We ran transition-state theory on r²SCAN+rVV10 on MoO2Cl2 adsorbed on a full inhibitor layer of hexafluoroacetylacetone (enol) (bound by Hhfac → C5HO2F6* + ½ H2; 2.6 per nm²) on clean Mo(110) surface (1.54 nm² slab cell, gas phase at 10 Pa) (remark: not checked against measurements; it binds more strongly between the inhibitors; with estimated vibrations) and found that its log₁₀ of the equilibrium fractional surface coverage of the undissociated molecule at 400 °C, reactions excluded is -10.1.
When Sr-doped orthorhombic Pbcn HfO2 with 3.12% of cation sites doped and charge-compensating O vacancies on 1.56% of O sites (-1% biaxial strain relative to the polar phase's (001) plane, lowest-energy orientation for this phase, one Hf31SrO63 SQS cell) is calculated with GGA-PBEsol (remark: not checked against measurements), the energy relative to the polar orthorhombic Pca2_1 film is 67.3 meV per formula unit.